First-principles data

r2SCAN shifted to the HSE06 gap run on Ag2FeGeSe4 [Pmn21, #31] finished: refractive index n (λ → ∞) = 2.88, high-frequency dielectric constant = 8.28, index of refraction at 589 nm = 3.24, zero-frequency electronic birefringence Δn(0) = 0.113, birefringence Δn at 589 nm = 0.419, direct absorption edge (α = 1 μm⁻¹) = 1.41 eV